Computed values

## Mg$_{4}$O$_{5}$Sn [#63]
r²SCAN+rVV10 results
heat of formation: -2.56 eV per atom

## CoFe$_{2}$Sb$_{3}$ [#194], (11$\bar{2}$2) facet
r²SCAN results
surface formation energy: 0.95 J m⁻²